{"formula": "RbKCaH4", "sg": "I4mm", "xc": "r2SCAN+SOC", "spin-orbit-induced spin splitting in the valence band [meV]": 15, "SOC-induced conduction-band spin splitting [meV]": 0.00}
{"formula": "C10H12BrNO3", "sg": "P21", "xc": "r2SCAN", "r2SCAN band gap without spin-orbit coupling [eV]": 3.45}